[r2SCAN+rVV10] K4La3NpSe8 (R-3m): specific heat at constant volume at 298 K = 0.269 J/(g K)
[r2SCAN+rVV10] Ba2FeSbS5 (Pnma): highest lattice vibrational frequency = 402 cm⁻¹, zone-center wavenumber νLO of the highest longitudinal mode = 402 cm⁻¹, mean phonon frequency = 173 cm⁻¹, Debye temperature from the mean lattice vibrational frequency = 332 K, largest phonon DOS gap = 26 cm⁻¹, zero-point energy = 32.2 meV atom⁻¹
[r2SCAN+U] orthorhombic lanthanum ferrite: average La vibrational frequency ωav = 127 cm⁻¹, average Fe vibrational frequency ωav = 258 cm⁻¹, average O vibrational frequency ωav = 381 cm⁻¹
[r2SCAN meta-GGA] Cu2Ga2Se3S (C2): vibrational free energy at 50 K = 31 meV atom⁻¹, vibrational free energy at 100 K = 27 meV atom⁻¹, vibrational free energy at 200 K = 7 meV atom⁻¹, vibrational free energy at 298 K = -24 meV atom⁻¹, vibrational free energy at 600 K = -160 meV atom⁻¹, vibrational free energy at 1000 K = -401 meV atom⁻¹
[r2SCAN meta-GGA] CrN (chromium nitride) (P-6m2): calculated bandgap = 0.00 eV
[r2SCAN meta-GGA] ZrO2 (zirconia) (Pnma): max. polar LO freq. = 721 cm⁻¹ [experiment: ZrO2 (fluorite, Fm-3m): zone-centre LO phonon 680 cm⁻¹]
[r2SCAN+U] ZnVMoO4 (C2/c) (remark: without LO-TO splitting): maximum zone-center phonon frequency (no LO-TO splitting) = 651 cm⁻¹
[r2SCAN+SOC] LiP (lithium monophosphide) (P2_1/c), p-type carriers (remark: The undoped crystal's own electrons and holes change the coefficient by 10 μV/K or more up to 10¹⁸ per cm³ at 900 K, and the second set's often at heavier doping and lower temperature too. Those values hang on the gap, and on giving electrons and holes the same relaxation time. r2SCAN usually makes a gap too narrow. HSE06 gives these bands a gap of 1.49 eV): highest power factor normalised by the relaxation time at 300 K = 14 ×10¹⁰ W/(m K² s), highest power factor normalised by the relaxation time at 600 K = 38 ×10¹⁰ W/(m K² s), highest power factor normalised by the relaxation time at 900 K = 57 ×10¹⁰ W/(m K² s)